Computed values

HSE06@PBE run on T2-MgAl2C2, +2.4% (0001) biaxial strain, out-of-plane dimension fixed finished: computed electronic band gap = 2.40 eV